First-principles data

[HSE06] wurtzite AlN, Al-site Sr: r_min(Sr–N), charge state q = +2 = 2.28 Å, distance of the Sr atom from the lattice site, charge +2 = 0.14 Å, r_min(Sr–N), charge state q = +1 = 2.28 Å, distance of the Sr atom from the lattice site, charge +1 = 0.16 Å, r_min(Sr–N), charge state q = 0 = 2.27 Å, distance of the Sr atom from the lattice site, charge 0 = 0.14 Å